DFT results

crystal; symmetry; case; method; remark; result
kaliochalcite (KH₃Cu₂S₂O₁₀); -; -; r²SCAN+D4; -; maximum site-projected spin moment 0.728 μ_B
Al2B4SbPAs4; Cm; -; HSE12s; -; "empirically estimated Vickers hardness 12.74 GPa; vL (polycrystal) 7.007 km s⁻¹; isotropic aggregate VS 4.303 km s⁻¹; Debye temperature (elastic) 553.3 K"
Al₂V₃C; P4₁32; -; r2SCAN; -; lattice constant a 6.639 Å
Mo3RuGe4; R3; -; r2SCAN; -; V/N 15.1 Å³/atom
Ni₂PtCoSi₅; P3m1; -; PBEsol; -; compression modulus 174 GPa
Nb₅Te₄; I4/m; (101) face, 6.8 Å film; SOGGA; doubtful: it includes the strain energy of another functional's geometry; surface energy 1.30 J/m^2
FeCuIr4Al8; Pmmm; -; OFR2; doubtful: it includes the strain energy of another functional's geometry; ΔE_mix vs. P4/mmm FeIr₂Al₄ and P4/mmm CuIr₂Al₄ -0.578 meV/atom
Hf₃GeO₈; P2/m; substitutional Y on the Hf site (Y_Hf) (site 1 of 2), 1 in 6; r2SCAN; -; "calculated largest spacing between adjacent energy levels near the Fermi level 2.835 eV; calculated energy gap between occupied and unoccupied states 0.464 eV"
Al3C; R-3m; Ga substituting for Al (12-fold site), 1 in 21; HSE06; -; near-Fermi-level density of states (DOS, window half-width ≈ 0.4 eV) 0.210 states/eV per atom
YbPdIr; Imma; -; SevenNet-l3i5 (machine-learned potential); -; V/N 18.2 Å³/atom
VGe; P2₁3; (001) face, 7.2 Å film; PBEsol; -; near-Fermi-level density of states (DOS, window half-width ≈ 0.2 eV) 0.760 states/eV per atom
In₃NAsSb; Cm; (010) face, 8.2 Å film; r2SCAN; -; surface energy 0.44 J/m^2